Calculated properties

Compound  Symmetry  Case  Theory  Remark  Result
TaCu₃  P6̄m2, #187  -  EAM (force field)  -  min. optical phonon freq. at Γ (imag. as negative) 50.01 cm⁻¹
Cs₂Al₂Se₃S  Pm, #6  -  DFT-PBEsol  -  min. optical phonon freq. at Γ (imag. as negative) 25.34 cm⁻¹; onset energy of strong light absorption (abs. coeff. 10/μm) 3.898 eV; R(589 nm) 13.82 %; refractive index n (λ = 589 nm) 2.183; 589 nm extinction coefficient 0.000; refractive index n (λ = 193 nm) 1.997
Ti₃Si₅C₈  P3m1, #156  -  PET-OMAD-S (machine-learned potential)  -  min. optical phonon freq. at Γ (imag. as negative) 60.76 cm⁻¹
P₄SO₆  P2₁/c, #14  -  r2SCAN+D3(BJ)  -  min. optical phonon freq. at Γ (imag. as negative) 40.84 cm⁻¹
PbCdSe₂  Pmc2₁, #26  -  MACE-MPA-0 (machine-learned potential)  -  min. optical phonon freq. at Γ (imag. as negative) 17.75 cm⁻¹
Be3Zn3S4Te2  P3m1  -  DFT-PBEsol  -  min. optical phonon freq. at Γ (imag. as negative) 40.50 cm⁻¹; ε_∞ (isotropic average) 6.535; direction-averaged n(0) 2.556
NiSi2  Fm-3m  +0.75% biaxial strain in the (001) plane  WC  -  min. optical phonon freq. at Γ (imag. as negative) 307.4 cm⁻¹
LiLaAu₂Zn₂  C2/m, #12  -  DFT-PBEsol  doubtful: it relaxed to a cell whose proportions differ from the given one's by over 8%  min. optical phonon freq. at Γ (imag. as negative) 51.86 cm⁻¹
WMoS₃Se  -  free-standing 2D crystal, uniaxially strained in-plane by +2%, normal to a shortest lattice vector  DFT-HSE06  -  min. optical phonon freq. at Γ (imag. as negative) 126.9 cm⁻¹
SrSn₃Ti₄O₁₂  Amm2, #38  -  MACE-MPA-0+D3(BJ) (machine-learned potential)  -  min. optical phonon freq. at Γ (imag. as negative) 74.83 cm⁻¹
Co₂NiIn  P4/mmm, #123  -  DFT-HSE06  -  min. optical phonon freq. at Γ (imag. as negative) 103.9 cm⁻¹
Hf2AuNiCu2In2  P-4m2  -  DFT-PBEsol  -  min. optical phonon freq. at Γ (imag. as negative) 49.34 cm⁻¹